Y-Ag-Zn compound Y5AgZn2 [Fmmm], neutral V_Y defect (15-fold site), 32-atom cell by DFT-r2SCAN => mean outward NN displacement Δr around the defect -0.029 Å, largest displacement magnitude among host-lattice atoms 0.468 Å